Compound; Symmetry; Case; Method; Remark; Result
KOsOBr4; -; substitutional barium on the potassium site in a sheet, site fraction 1/4; r2SCAN+rVV10; doubtful: the cells may be in different spin or electronic states, so their differences needn't come from the stated change; net spin moment of the cell 1.613 μB
B20 iron monosilicide; -; substitutional tin on the iron site, dopant: Sn, 3.12%; DFT-PBEsol; -; "net spin moment of the cell 2 μB; largest spin moment on one atom 0.199 μB"
LiSrHTa2O7; Ama2, orthorhombic; substitutional ruthenium on the tantalum site (6-fold site), dopant: Ru, 25%; DFT (LDA); doubtful: the moment doesn't fit the electron count, so bands are partly filled on this k-mesh; "net spin moment of the cell 2.374 μB; largest spin moment on one atom 1.447 μB"
NaInSi2O6 pyroxene; -; substitutional aluminum on the silicon site, site fraction 1/8; r2SCAN+rVV10; -; "net spin moment of the cell 1 μB; largest spin moment on one atom 0.642 μB"
Li2TlI3; P-4m2, tetragonal; neutral vacancy on the thallium sublattice, supercell of 48 atoms; DFT-PBEsol; -; "net spin moment of the cell 0.919 μB; largest spin moment on one atom 0.044 μB"
ordered In0.75Al0.25P0.5As0.5; P3m1, trigonal; neutral aluminum interstitial, supercell of 32 atoms; SCAN+rVV10; doubtful: the moment doesn't fit the electron count, so bands are partly filled on this k-mesh; "net spin moment of the cell 0.557 μB; largest spin moment on one atom 0.047 μB"
M-type lutetium orthotantalate; C2/c, monoclinic; substitutional cadmium on the tantalum site, dopant: Cd, 12.5%; DFT-r2SCAN; -; "net spin moment of the cell 3 μB; largest spin moment on one atom 0.760 μB"
wurtzite magnesium selenide; -; substitutional platinum on the magnesium site, site fraction 1/24; DFT-PBEsol; -; "net spin moment of the cell 2 μB; largest spin moment on one atom 0.816 μB"
bixbyite diindium trioxide; Ia-3, cubic; substitutional beryllium on the indium site (site 2 of 2), site fraction 1/16; DFT-PBEsol; -; "net spin moment of the cell 1 μB; largest spin moment on one atom 0.219 μB"
chalcopyrite silver selenogallate; I-42d, tetragonal; substitutional gold on the gallium site, site fraction 1/8; DFT-HSE06; doubtful; net spin moment of the cell 0.000 μB
K2ScInO4; P2/m, monoclinic; substitutional phosphorus on the oxygen site (next to 2 In and 1 Sc), site fraction 1/16; DFT-PBEsol; -; "net spin moment of the cell 1 μB; largest spin moment on one atom 0.438 μB"
LaOH; R-3m, rhombohedral; substitutional nitrogen on the oxygen site, site fraction 1/8; WC; -; "net spin moment of the cell 1 μB; largest spin moment on one atom 0.506 μB"
Rb2Ag2HfS4; C222, orthorhombic; substitutional strontium on the rubidium site, site fraction 1/8; mTASK; doubtful; net spin moment of the cell 1 μB
ordered CdS0.2Te0.8; Cm, monoclinic; substitutional indium on the cadmium site (site 1 of 5), site fraction 1/15; DFT-r2SCAN; doubtful: the moment doesn't fit the electron count, so bands are partly filled on this k-mesh; "net spin moment of the cell 0.556 μB; largest spin moment on one atom 0.074 μB"
Hf3S2SeTe3; -; neutral vacancy on the sulfur sublattice in a sheet, supercell of 36 atoms; DFT-PBEsol; doubtful; "net spin moment of the cell 0.466 μB; largest spin moment on one atom 0.026 μB"
GeCu2O4; C2/c, monoclinic; substitutional zinc on the germanium site, site fraction 1/4; PBEsol+SOC; -; "net spin moment of the cell 0.000 μB; largest spin moment on one atom 0.344 μB; largest orbital moment on one atom, in size 0.022 μB"
chalcopyrite CuBS2; -; substitutional gold on the boron site, site fraction 1/8; DFT (LDA); doubtful; net spin moment of the cell 0.003 μB
wurtzite cadmium(II) selenide; -; substitutional titanium on the cadmium site, dopant: Ti, 25%; DD-RSH-CAM; -; "net spin moment of the cell 2 μB; largest spin moment on one atom 1.670 μB"
ordered TiPtGe0.6Si0.4; Imm2, orthorhombic; neutral platinum on the silicon site, supercell of 30 atoms; DFT-r2SCAN; doubtful: the moment doesn't fit the electron count, so bands are partly filled on this k-mesh; "net spin moment of the cell 1.555 μB; largest spin moment on one atom 0.267 μB"
TaVO5; P4/n, tetragonal; substitutional molybdenum on the tantalum site, site fraction 1/4; HLE17; -; "net spin moment of the cell 0.995 μB; largest spin moment on one atom 0.638 μB"
CsVN2; Fd-3m; neutral V vacancy, 32-atom cell; DFT-PBEsol; doubtful; "net spin moment of the cell 0.332 μB; largest spin moment on one atom 0.037 μB"
Sr2TiPtO6; I4/m, tetragonal; substitutional gallium on the platinum site, site fraction 1/4; r2SCAN+D3(BJ); doubtful: the moment doesn't fit the electron count, so bands are partly filled on this k-mesh; "net spin moment of the cell 0.556 μB; largest spin moment on one atom 0.113 μB"
MgPd3O6; Cmmm, orthorhombic; substitutional lithium on the magnesium site, site fraction 1/4; DFT-PBEsol; doubtful; "net spin moment of the cell 0.133 μB; largest spin moment on one atom 0.015 μB"
Cu2CdSnTe4; I-42m, tetragonal; substitutional manganese on the copper site, dopant: Mn, 6.25%; DFT (LDA); doubtful: the moment doesn't fit the electron count, so bands are partly filled on this k-mesh; "net spin moment of the cell 4.75 μB; largest spin moment on one atom 4.550 μB"